Crystal, Symmetry, Theory, Atomic volume [Å³/atom]
1T-hafnium diselenide, P3̄m1, r2SCAN+rVV10, 25.2
TiPtSi, F-43m, r2SCAN, 16.9